Calculations on Co3Al9Si in P63/mmc with r2SCAN yield a TCR at 300 K of 0.41 % per K, a volume resistivity at 77 K of 1.3 μΩ-cm, a 8 nm wire resistivity at 300 K along the best of three axes of 38 μΩ-cm, a current-weighted electron mean free path at 300 K of 15 nm, a τ_Drude (300 K) of 24 fs and a Wiedemann–Franz estimate of κ_e at T = 300 K of 46 W m⁻¹ K⁻¹.

Calculations on orthorhombic Nd1 Ni1 Si2 in Cmcm with r2SCAN yield a TCR at 300 K of 0.39 % per K, a volume resistivity at 77 K of 2.4 μΩ-cm, a 8 nm wire resistivity at 300 K along the best of three axes of 30 μΩ-cm, a current-weighted electron mean free path at 300 K of 7.7 nm, a τ_Drude (300 K) of 11 fs and a Wiedemann–Franz estimate of κ_e at T = 300 K of 36 W m⁻¹ K⁻¹.

With r2SCAN, we obtain for NdNiP in P63/mmc a TCR at 300 K of 0.37 % per K, a volume resistivity at 77 K of 7.2 μΩ-cm, a 8 nm wire resistivity at 300 K along the best of three axes of 52 μΩ-cm, a current-weighted electron mean free path at 300 K of 3.9 nm, a τ_Drude (300 K) of 10 fs and a Wiedemann–Franz estimate of κ_e at T = 300 K of 15 W m⁻¹ K⁻¹.

Calculations on Nb2Ni in I4/mcm with r2SCAN yield a TCR at 300 K of 0.36 % per K, a volume resistivity at 77 K of 8.7 μΩ-cm, a 8 nm wire resistivity at 300 K along the best of three axes of 53 μΩ-cm, a current-weighted electron mean free path at 300 K of 1.8 nm, a τ_Drude (300 K) of 5.5 fs and a Wiedemann–Franz estimate of κ_e at T = 300 K of 13 W m⁻¹ K⁻¹.

With r2SCAN, we obtain for cubic N1 W1 in Pm-3m a TCR at 300 K of 0.39 % per K, a volume resistivity at 77 K of 2.8 μΩ-cm, a 8 nm wire resistivity at 300 K along the best of three axes of 35 μΩ-cm, a current-weighted electron mean free path at 300 K of 6.5 nm, a τ_Drude (300 K) of 8.4 fs and a Wiedemann–Franz estimate of κ_e at T = 300 K of 38 W m⁻¹ K⁻¹.

Calculations on trigonal C1 N2 Zr3 in P-3m1 with r2SCAN yield a TCR at 300 K of 0.45 % per K, a volume resistivity at 77 K of 1.2 μΩ-cm, a 8 nm wire resistivity at 300 K along the best of three axes of 27 μΩ-cm, a current-weighted electron mean free path at 300 K of 6.0 nm, a τ_Drude (300 K) of 6.1 fs and a Wiedemann–Franz estimate of κ_e at T = 300 K of 47 W m⁻¹ K⁻¹.

Calculations on tetragonal Ho2 Pb1 Pd2 in P4/mbm with r2SCAN yield a TCR at 300 K of 0.34 % per K, a volume resistivity at 77 K of 5.9 μΩ-cm, a 8 nm wire resistivity at 300 K along the best of three axes of 24 μΩ-cm, a current-weighted electron mean free path at 300 K of 6.4 nm, a τ_Drude (300 K) of 9.3 fs and a Wiedemann–Franz estimate of κ_e at T = 300 K of 27 W m⁻¹ K⁻¹.

With r2SCAN, we obtain for tetragonal As1 Cu1 Si1 Zr1 in P4/nmm a TCR at 300 K of 0.40 % per K, a volume resistivity at 77 K of 1.6 μΩ-cm, a 8 nm wire resistivity at 300 K along the best of three axes of 49 μΩ-cm, a current-weighted electron mean free path at 300 K of 19 nm, a τ_Drude (300 K) of 25 fs and a Wiedemann–Franz estimate of κ_e at T = 300 K of 42 W m⁻¹ K⁻¹.

Calculations on rock-salt ZrN in Fm-3m with r2SCAN yield a TCR at 300 K of 0.42 % per K, a volume resistivity at 77 K of 1.4 μΩ-cm, a 8 nm wire resistivity at 300 K along the best of three axes of 21 μΩ-cm, a current-weighted electron mean free path at 300 K of 4.8 nm, a τ_Drude (300 K) of 4.3 fs and a Wiedemann–Franz estimate of κ_e at T = 300 K of 51 W m⁻¹ K⁻¹.

Calculations on cubic Bi1 Pt1 Te1 in P213 with r2SCAN yield a TCR at 300 K of 0.34 % per K, a volume resistivity at 77 K of 7.4 μΩ-cm, a 8 nm wire resistivity at 300 K along the best of three axes of 66 μΩ-cm, a current-weighted electron mean free path at 300 K of 6.5 nm, a τ_Drude (300 K) of 9.4 fs and a Wiedemann–Franz estimate of κ_e at T = 300 K of 21 W m⁻¹ K⁻¹.

With PBEsol with spin–orbit coupling, we obtain for tetragonal Ir1 Pt1 Ti1 Zn1 in I-4m2 a TCR at 300 K of 0.36 % per K, a volume resistivity at 77 K of 1.6 μΩ-cm, a 8 nm wire resistivity at 300 K along the best of three axes of 6.1 μΩ-cm, a current-weighted electron mean free path at 300 K of 12 nm, a τ_Drude (300 K) of 19 fs and a Wiedemann–Franz estimate of κ_e at T = 300 K of 72 W m⁻¹ K⁻¹.

Calculations on orthorhombic Cu1 Ge3 Sr2 in Fmmm with r2SCAN yield a TCR at 300 K of 0.35 % per K, a volume resistivity at 77 K of 10 μΩ-cm, a 8 nm wire resistivity at 300 K along the best of three axes of 110 μΩ-cm, a current-weighted electron mean free path at 300 K of 14 nm, a τ_Drude (300 K) of 30 fs and a Wiedemann–Franz estimate of κ_e at T = 300 K of 13 W m⁻¹ K⁻¹.

Calculations on monoclinic S1 Sc6 Te2 in C2/m with r2SCAN yield a TCR at 300 K of 0.37 % per K, a volume resistivity at 77 K of 13 μΩ-cm, a 8 nm wire resistivity at 300 K along the best of three axes of 67 μΩ-cm, a current-weighted electron mean free path at 300 K of 3.4 nm, a τ_Drude (300 K) of 11 fs and a Wiedemann–Franz estimate of κ_e at T = 300 K of 8.5 W m⁻¹ K⁻¹.

Calculations on CsCl-type CaPd in Pm-3m with r2SCAN yield a TCR at 300 K of 0.35 % per K, a volume resistivity at 77 K of 1.5 μΩ-cm, a 8 nm wire resistivity at 300 K along the best of three axes of 19 μΩ-cm, a current-weighted electron mean free path at 300 K of 24 nm, a τ_Drude (300 K) of 29 fs and a Wiedemann–Franz estimate of κ_e at T = 300 K of 100 W m⁻¹ K⁻¹.

With r2SCAN, we obtain for cubic As12 Rh4 Sr1 in Im-3 a TCR at 300 K of 0.37 % per K, a volume resistivity at 77 K of 22 μΩ-cm, a 8 nm wire resistivity at 300 K along the best of three axes of 190 μΩ-cm, a current-weighted electron mean free path at 300 K of 3.3 nm, a τ_Drude (300 K) of 6.7 fs and a Wiedemann–Franz estimate of κ_e at T = 300 K of 4.8 W m⁻¹ K⁻¹.

Calculations on orthorhombic In2 Pd1 Sr1 in Cmcm with r2SCAN yield a TCR at 300 K of 0.34 % per K, a volume resistivity at 77 K of 4.5 μΩ-cm, a 8 nm wire resistivity at 300 K along the best of three axes of 32 μΩ-cm, a current-weighted electron mean free path at 300 K of 9.2 nm, a τ_Drude (300 K) of 12 fs and a Wiedemann–Franz estimate of κ_e at T = 300 K of 34 W m⁻¹ K⁻¹.

With PBEsol with spin–orbit coupling, we obtain for orthorhombic Al2 Ba3 Sn2 in Immm a TCR at 300 K of 0.35 % per K, a volume resistivity at 77 K of 18 μΩ-cm, a current-weighted electron mean free path at 300 K of 5.3 nm, a τ_Drude (300 K) of 13 fs, a Wiedemann–Franz estimate of κ_e at T = 300 K of 8.2 W m⁻¹ K⁻¹ and a Drude plasma energy of 2.1 eV.

With r2SCAN, we obtain for cuprostibite (Cu2Sb) a TCR at 300 K of 0.35 % per K, a volume resistivity at 77 K of 1.8 μΩ-cm, a 8 nm wire resistivity at 300 K along the best of three axes of 22 μΩ-cm, a current-weighted electron mean free path at 300 K of 13 nm, a τ_Drude (300 K) of 12 fs and a Wiedemann–Franz estimate of κ_e at T = 300 K of 78 W m⁻¹ K⁻¹.

Calculations on HoAuIn in P-62m with r2SCAN yield a TCR at 300 K of 0.34 % per K, a volume resistivity at 77 K of 8.8 μΩ-cm, a 8 nm wire resistivity at 300 K along the best of three axes of 21 μΩ-cm, a current-weighted electron mean free path at 300 K of 7.4 nm, a τ_Drude (300 K) of 10 fs and a Wiedemann–Franz estimate of κ_e at T = 300 K of 19 W m⁻¹ K⁻¹.

Calculations on tetragonal ordered Ta0.5Nb0.5Mn in P4/mmm with r2SCAN yield a TCR at 300 K of 0.39 % per K, a volume resistivity at 77 K of 0.50 μΩ-cm, a 8 nm wire resistivity at 300 K along the best of three axes of 23 μΩ-cm, a current-weighted electron mean free path at 300 K of 34 nm, a τ_Drude (300 K) of 41 fs and a Wiedemann–Franz estimate of κ_e at T = 300 K of 150 W m⁻¹ K⁻¹.

Calculations on hexagonal Ag1 Sn1 Y1 in P63mc with PBEsol with spin–orbit coupling yield a TCR at 300 K of 0.35 % per K, a volume resistivity at 77 K of 5.1 μΩ-cm, a 8 nm wire resistivity at 300 K along the best of three axes of 71 μΩ-cm, a current-weighted electron mean free path at 300 K of 26 nm, a τ_Drude (300 K) of 43 fs and a Wiedemann–Franz estimate of κ_e at T = 300 K of 26 W m⁻¹ K⁻¹.

With PBEsol with spin–orbit coupling, we obtain for cubic C4 Hf1 Ta3 in Pm-3m a TCR at 300 K of 0.41 % per K, a volume resistivity at 77 K of 2.3 μΩ-cm, a 8 nm wire resistivity at 300 K along the best of three axes of 22 μΩ-cm, a current-weighted electron mean free path at 300 K of 5.5 nm, a τ_Drude (300 K) of 5.9 fs and a Wiedemann–Franz estimate of κ_e at T = 300 K of 45 W m⁻¹ K⁻¹.

With r2SCAN, we obtain for α-ThSi2-type LaSi2 a TCR at 300 K of 0.38 % per K, a volume resistivity at 77 K of 2.9 μΩ-cm, a 8 nm wire resistivity at 300 K along the best of three axes of 37 μΩ-cm, a current-weighted electron mean free path at 300 K of 7.1 nm, a τ_Drude (300 K) of 8.8 fs and a Wiedemann–Franz estimate of κ_e at T = 300 K of 32 W m⁻¹ K⁻¹.

Calculations on tetragonal Hf3 Se2 in I4/mmm with r2SCAN yield a TCR at 300 K of 0.35 % per K, a volume resistivity at 77 K of 5.6 μΩ-cm, a 8 nm wire resistivity at 300 K along the best of three axes of 39 μΩ-cm, a current-weighted electron mean free path at 300 K of 9.8 nm, a τ_Drude (300 K) of 14 fs and a Wiedemann–Franz estimate of κ_e at T = 300 K of 26 W m⁻¹ K⁻¹.

Calculations on tetragonal Cu1 Nd1 Sb2 in P4/nmm with r2SCAN yield a TCR at 300 K of 0.35 % per K, a volume resistivity at 77 K of 4.6 μΩ-cm, a 8 nm wire resistivity at 300 K along the best of three axes of 37 μΩ-cm, a current-weighted electron mean free path at 300 K of 8.9 nm, a τ_Drude (300 K) of 8.5 fs and a Wiedemann–Franz estimate of κ_e at T = 300 K of 32 W m⁻¹ K⁻¹.

With r2SCAN, we obtain for tetragonal Mg3 Rh4 Si1 in I4/mmm a TCR at 300 K of 0.38 % per K, a volume resistivity at 77 K of 0.64 μΩ-cm, a 8 nm wire resistivity at 300 K along the best of three axes of 18 μΩ-cm, a current-weighted electron mean free path at 300 K of 25 nm, a τ_Drude (300 K) of 30 fs and a Wiedemann–Franz estimate of κ_e at T = 300 K of 160 W m⁻¹ K⁻¹.

With PBEsol with spin–orbit coupling, we obtain for hexagonal Ni1 Pt2 Y3 Zn3 in P-62m a TCR at 300 K of 0.35 % per K, a volume resistivity at 77 K of 9.9 μΩ-cm, a 8 nm wire resistivity at 300 K along the best of three axes of 36 μΩ-cm, a current-weighted electron mean free path at 300 K of 3.7 nm, a τ_Drude (300 K) of 7.4 fs and a Wiedemann–Franz estimate of κ_e at T = 300 K of 14 W m⁻¹ K⁻¹.

Calculations on C15 TaV2 in Fd-3m with PBEsol with spin–orbit coupling yield a TCR at 300 K of 0.38 % per K, a volume resistivity at 77 K of 8.4 μΩ-cm, a 8 nm wire resistivity at 300 K along the best of three axes of 86 μΩ-cm, a current-weighted electron mean free path at 300 K of 1.8 nm, a τ_Drude (300 K) of 6.3 fs and a Wiedemann–Franz estimate of κ_e at T = 300 K of 10 W m⁻¹ K⁻¹.

Calculations on CsCl-type MgAg with r2SCAN yield a TCR at 300 K of 0.35 % per K, a volume resistivity at 77 K of 0.72 μΩ-cm, a 8 nm wire resistivity at 300 K along the best of three axes of 13 μΩ-cm, a current-weighted electron mean free path at 300 K of 26 nm, a τ_Drude (300 K) of 18 fs and a Wiedemann–Franz estimate of κ_e at T = 300 K of 200 W m⁻¹ K⁻¹.

Calculations on orthorhombic Ca1 Cu1 La1 Si3 in Fmmm with r2SCAN yield a TCR at 300 K of 0.38 % per K, a volume resistivity at 77 K of 6.1 μΩ-cm, a 8 nm wire resistivity at 300 K along the best of three axes of 45 μΩ-cm, a current-weighted electron mean free path at 300 K of 5.5 nm, a τ_Drude (300 K) of 11 fs and a Wiedemann–Franz estimate of κ_e at T = 300 K of 16 W m⁻¹ K⁻¹.

With r2SCAN, we obtain for epsilon-Ti2N in P42/mnm a TCR at 300 K of 0.45 % per K, a volume resistivity at 77 K of 1.5 μΩ-cm, a 8 nm wire resistivity at 300 K along the best of three axes of 18 μΩ-cm, a current-weighted electron mean free path at 300 K of 5.9 nm, a τ_Drude (300 K) of 14 fs and a Wiedemann–Franz estimate of κ_e at T = 300 K of 32 W m⁻¹ K⁻¹.

With r2SCAN, we obtain for tetragonal Si3 Y1 in I4/mmm a TCR at 300 K of 0.38 % per K, a volume resistivity at 77 K of 5.2 μΩ-cm, a 8 nm wire resistivity at 300 K along the best of three axes of 47 μΩ-cm, a current-weighted electron mean free path at 300 K of 5.3 nm, a τ_Drude (300 K) of 7.0 fs and a Wiedemann–Franz estimate of κ_e at T = 300 K of 19 W m⁻¹ K⁻¹.